DFT results

formula & space group & theory & volume [Å³/atom] \\
\hline
Al$_2$ZnCu$_2$Te$_5$ & C2, no. 5 & r²SCAN & 27.7 \\